DFT (PBE) run on Al on Al(100) at −2% strain, at 540 K and 100 ML/s finished: energy barrier for adatom migration on a terrace = 0.508 eV, step-descent barrier = 0.563 eV